Computed values

[DFT (r2SCAN)] LiCdInO3 [Imm2]: volume = 12 Å³ per atom
[r²SCAN+rVV10] YHI [R-3m]: volume = 23 Å³ per atom
[DFT (PBEsol)] Tc2FeP4 [C2/m]: volume = 13 Å³ per atom
[DFT (r2SCAN)] LuThRh8B8 [P-4m2]: volume = 12 Å³ per atom
[r²SCAN+rVV10] GaBF4 [Pbcn]: volume = 14 Å³ per atom
[DFT (r2SCAN)] ThSbS [Immm]: volume = 28 Å³ per atom
[DFT (r2SCAN)] Nd2TiO2N2 [P4/nmm], non-spin-polarized: volume = 14 Å³ per atom
[DFT (r2SCAN)] Pd2ZnH2 [I4/mmm]: volume = 10 Å³ per atom
[DFT (r2SCAN)] schafarzikite-type MnSb2O4: volume = 16 Å³ per atom
[r²SCAN+rVV10] ordered Ba0.5Ca0.5Cl4 [P-1]: volume = 29 Å³ per atom
[rev-vdW-DF2] ordered SrBiI0.5Cl0.5 [P21/m]: volume = 33 Å³ per atom
[DFT (r2SCAN)] Ta2P [Pnnm]: volume = 16 Å³ per atom
[DFT (r2SCAN)] Ba2IrH4 [I4/mmm]: volume = 18 Å³ per atom
[DFT (r2SCAN)] KGaSbH [P3m1]: volume = 25 Å³ per atom
[DFT (r2SCAN)] Hf3Pt3Sb4 [I-43d]: volume = 21 Å³ per atom
[DFT (r2SCAN)] LiNiRhGe [F-43m]: volume = 12 Å³ per atom
[r²SCAN+rVV10] YTeSe [Immm]: volume = 28 Å³ per atom
[DFT (PBE)] Re2Ga3Ge [P4mm]: volume = 15 Å³ per atom
[DFT (r2SCAN)] NdAlSi [I41md]: volume = 22 Å³ per atom
[r²SCAN+rVV10] ordered Ba0.5Ca0.5Bi [P21/m]: volume = 39 Å³ per atom
[DFT (r2SCAN)] LiTiPdTl [F-43m]: volume = 16 Å³ per atom
[r²SCAN+rVV10] LiGe2SbTe4 [Cmmm]: volume = 27 Å³ per atom
[DFT (PBE)] Tc2Pt [R-3m]: volume = 15 Å³ per atom
[r²SCAN+rVV10] Bi2MgTe4 [R-3m]: volume = 33 Å³ per atom